DFT results

1. Ga2BP3 in Pm, Ge substitutional on Ga (site 4 of 4), 1 in 8: PET-OMAD-S (machine-learned potential) substitution energy 0.67 eV
2. δ3-molybdenum mononitride, Cl substitutional on N (site 2 of 2), 1 in 16: LDA (remark: doubtful: it includes the strain energy of another functional's geometry) substitution energy 4.16 eV
3. WMoO2S2 in P-6m2, N substitutional on S, 1 in 8: r2SCAN (remark: doubtful: it includes the strain energy of another functional's geometry) substitution energy 1.19 eV
4. GaAlNP in P3m1, Pb substituting for Ga, 1 in 9: PET-OMat-S (machine-learned potential) substitution energy 1.26 eV
5. CdZnSSe in P3m1, Cl substitutional on Se, 1 in 9: PBEsol substitution energy 0.32 eV
6. WMoSi4 in P2, Re substituting for W (site 2 of 2), 1 in 6: MACE-MPA-0 (machine-learned potential) substitution energy 0.22 eV
7. NbWS2Se2 in P-6m2, vanadium substitutional on Nb, 1 in 4: PET-OMat-S (machine-learned potential) (remark: doubtful: it includes the strain energy of another functional's geometry) substitution energy 0.18 eV
8. anti-Th3P4-type La4Sb3, In substitutional on Sb, 1 in 12: PBEsol substitution energy 1.77 eV
9. Li2TaSbO6 in R3, Ti substitutional on Ta, 1 in 4: r2SCAN substitution energy 2.64 eV
10. delafossite CuAlO2 in R-3m, Ge substituting for Al, 1 in 7: WC (remark: doubtful: it includes the strain energy of another functional's geometry) substitution energy 5.82 eV
11. YSb in F-43m, La substituting for Y, 1 in 16: SevenNet-l3i5 (machine-learned potential) substitution energy -0.33 eV
12. LiB2C4 in Cmmm, Al substituting for B, 1 in 8: MACE-MPA-0 (machine-learned potential) substitution energy 2.02 eV
13. 15R-zinc sulfide, Bi substitutional on S (site 4 of 5), 1 in 20: MACE-MPA-0 (machine-learned potential) substitution energy 3.23 eV
14. ReAl6 in Cmcm, Sn substituting for Al (site 2 of 3), 1 in 24: PBEsol (remark: doubtful: it includes the strain energy of another functional's geometry) substitution energy 0.87 eV
15. ordered ZnS0.5Se0.5 in P63mc, N substitutional on S, 1 in 8: PET-OMat-S+D3(BJ) (machine-learned potential) substitution energy 2.65 eV
16. InGa4YN6 in P3m1, O substitutional on N (site 3 of 6), 1 in 18: MACE-MPA-0+D3(BJ) (machine-learned potential) substitution energy -2.01 eV
17. platinum disulfide in P-3m1, Cl substitutional on S, under -0.8% of biaxial strain in the (0001) plane, 1 in 18: MACE-MPA-0+D3(BJ) (machine-learned potential) substitution energy 0.43 eV
18. Zr2CN in P-3m1, B substituting for C (site 2 of 2), 1 in 9: MACE-MPA-0 (machine-learned potential) substitution energy 1.30 eV
19. tantalum pentoxide in Cmmm, Cl substitutional on O (site 3 of 3), 1 in 20: MACE-MPA-0 (machine-learned potential) substitution energy 2.74 eV
20. HfZrGe2O8 in C2, Sb substitutional on Ge (site 2 of 2), 1 in 4: PET-OMat-S+D3(BJ) (machine-learned potential) substitution energy 2.44 eV
21. molybdenum phosphide in P3m1, C substitutional on P, 1 in 18: MACE-MPA-0 (machine-learned potential) substitution energy 2.50 eV
22. ordered Ge0.75Si0.25 in P3m1, As substitutional on Si (site 2 of 2), 1 in 8: PET-OMat-S (machine-learned potential) substitution energy 0.16 eV
23. Ga2AlNAs2 in Imm2, Te substituting for As (next to 4 Ga), 1 in 10: PET-OMAD-S (machine-learned potential) substitution energy 0.52 eV
24. TaWMo in I4mm, Zr substituting for Ta, 1 in 9: PET-OMat-S (machine-learned potential) substitution energy 0.55 eV
25. 2H-silicon carbide in P63mc, Ge substitutional on C, 1 in 18: LDA substitution energy 4.11 eV
26. ordered Hf0.5Zr0.5N in Pm, B substitutional on N (site 1 of 6), 1 in 12: MACE-MPA-0 (machine-learned potential) substitution energy 1.88 eV
27. germanium in P-3m1, Ga at a substitutional site, 1 in 36: LDA (remark: doubtful: it includes the strain energy of another functional's geometry) substitution energy -0.05 eV
28. ordered Zr0.5Ti0.5Si in Pmn21, Ge substitutional on Si (next to 2 Si, 3 Ti and 4 Zr), 1 in 16: r2SCAN+rVV10 (remark: doubtful: it includes the strain energy of another functional's geometry) substitution energy 0.30 eV
29. ZrSi2 in Cmcm, Zn substituting for Si (next to 4 Si and 4 Zr), under +1.2% of biaxial strain in the (001) plane, 1 in 20: LDA (remark: doubtful: it includes the strain energy of another functional's geometry) substitution energy 0.37 eV
30. MgSnO2 in Pm, Ga substitutional on Mg (site 2 of 3), 1 in 6: PBEsol+D3(BJ) (remark: doubtful: it includes the strain energy of another functional's geometry) substitution energy 3.12 eV
31. WHfSTe3 in P3m1, vanadium substitutional on Hf, 1 in 4: rev-vdW-DF2 substitution energy 1.45 eV
32. Si2GeSn in P3m1, Pb substituting for Sn, 1 in 9: PBEsol substitution energy 0.70 eV